[LAK on r2SCAN geometries] amorphous InGaZnO4 of low density (5.24 g/cm³), Zn atom (bonded to 4 O; 3.01 Å from the defect) at interstitial H (charge -1; as H on metal; nearest metals In at 1.8 Å, In at 1.9 Å, Zn at 2.8 Å, Zn at 3.0 Å and Zn at 3.3 Å) (remark: such values missed their lab check; a learned potential made the glass; usually not the lowest form at this charge; includes a lasting rearrangement of the glass): zinc-67 quadrupolar coupling C_Q = -43.8 MHz